1. half-monolayer (2×1) phase of O in triply coordinated sites on W(110), Hf atom (in Cl3Hf; bonded to 3 Cl, and to 2 O and W of the surface) of the adsorbed product of the step HfCl4 → HfCl3* + Cl*, coverage 0.88 × 10¹⁴ cm⁻²: PBEsol ΔSCF on r2SCAN+rVV10 geometries (remark: its lab check passed, but had no case like this; its calibration, in a metal, may not carry over; the product may have lower forms; less sure for a transition metal in a compound) binding energy of the Hf 4f7/2 photoemission line (zero at the Fermi level, calibrated using one measured line) 16.08 eV
2. chlorinated monoclinic HfO$_{2}$(-111), with 2.3 terminal Cl and 6.9 bridging Cl per nm², surface Hf atom (bonded to 5 O and Cl, and to F of the adsorbate; 2.8 Å below the adsorbate-free surface's top heavy atom) beside reacted HF (split into F (on Hf) and H (on Cl)), coverage 0.76 × 10¹⁴ cm⁻²: r2SCAN ΔSCF on r2SCAN+rVV10 geometries (remark: its lab check passed, but had no case like this; its calibration, in a metal, may not carry over; other products may be lower; less sure for a transition metal in a compound) Hf 4f7/2 BE (vs. E$_{vac}$ of the adsorbate-free surface, one-point calibration to experiment) 23.25 eV
3. Si$_{0.5}$Ge$_{0.5}$(100)(2×1) surface with one chlorine atom bonded to each end of every dimer, Hf atom (bonded to 4 N, and to Cl of the surface) of intact adsorbed Hf(NMe2)4, coverage 0.82 × 10¹⁴ cm⁻²: r2SCAN ΔSCF on r2SCAN+rVV10 geometries (remark: its lab check passed, but had no case like this; one random arrangement of the alloy; its calibration, in a metal, may not carry over; at best metastable, as a reacted form is lower; less sure for a transition metal in a compound) Hf 4f7/2 BE (vs. E$_{vac}$ of the adsorbate-free surface, one-point calibration to experiment) 21.10 eV
4. Si$_{3}$N$_{4}$(0001) (β phase, NH$_{2}$: 6.0 nm⁻², NH: 6.0 nm⁻²), Hf atom (in a molecule with no bond to the surface; bonded to 4 N) of intact adsorbed Hf(NEt2)4, coverage 0.67 × 10¹⁴ cm⁻²: HSE06 ΔSCF on r2SCAN+rVV10 geometries (remark: its lab check passed, but had no case like this; its calibration, in a metal, may not carry over; less sure for a transition metal in a compound) Hf 4f7/2 BE (vs. E$_{vac}$ of the adsorbate-free surface, one-point calibration to experiment) 19.47 eV
5. pristine (010) facet of β-phase Ga$_{2}$O$_{3}$, Hf atom (bonded to 4 N, and to 2 O of the surface) of intact adsorbed Hf(NMe2)4, coverage 0.73 × 10¹⁴ cm⁻²: PBEsol ΔSCF on r2SCAN+rVV10 geometries (remark: its lab check passed, but had no case like this; the surface is metastable, as it has a lower form; partly dissociated, with a bond stretched by over 18%; its calibration, in a metal, may not carry over; a bond of the surface opens; less sure for a transition metal in a compound) Hf 4f7/2 BE (vs. E$_{vac}$ of the adsorbate-free surface, one-point calibration to experiment) 21.94 eV
6. hydroxyl-covered anatase TiO$_{2}$(001) with a terminal OH density of 4.7 × 10¹⁴ cm⁻², Hf atom (bonded to 4 F, and to 3 O of the surface) of intact adsorbed HfF4, coverage 0.78 × 10¹⁴ cm⁻²: PBEsol ΔSCF on r2SCAN+rVV10 geometries (remark: its lab check passed, but had no case like this; the real surface's full reconstruction is left out; its calibration, in a metal, may not carry over; less sure for a transition metal in a compound) Hf 4f7/2 BE (vs. E$_{vac}$ of the adsorbate-free surface, one-point calibration to experiment) 22.34 eV